DFT results

Task: estimate the DFT-r2SCAN result for the (112) surface plane of magnesium platinum phosphide MgPt5P (P4/mmm, tetragonal).
Answer: E_vac − E_F 5.13 eV

Q: What does DFT-PBEsol give for defect chalcopyrite cadmium aluminum selenide (temperature: 300, grain: 20)?
A: The κ_lat,c (300 K, BTE, PBEsol) is 4.43 W/m-K.

Q: What does DFT-r2SCAN give for GdIr intermetallic (Cmcm, orthorhombic) (remark: the magnetic order is undecided)?
A: The total magnetic moment per atom is 0.00 μB per atom.

Task: estimate the DFT-r2SCAN result for yttrium platinum antimonide (F-43m, cubic).
Answer: maximum thickness-extensional electromechanical coupling k_t² 0.6 %, d_33,max 3.9 pC/N, maximum longitudinal piezoelectric constant e_33 0.41 C m⁻², maximum effective transverse piezoelectric coefficient e31,f 0.41 C m⁻², piezoelectric voltage coefficient g_33 along the direction of its maximum 22.4 mV m/N and (e31,f²/ε)_max 1.0 GPa